DFT results

According to r2SCAN, Zn2Ga3Y3N2 [R-3m, no. 166] has a ρ_calc of 5.489 g/cm3, a mean nearest-neighbor separation of 2.183 Å, a lattice constant a of 7.024 Å, a lattice constant c of 26.96 Å and an average nearest-neighbor distance at the 2-coordinate Ga site of 2.403 Å.
According to PET-OMat-S (machine-learned potential), Mn2IrCo2PdGa2 [P-4m2] has a V/N of 13.2 Å³ per atom.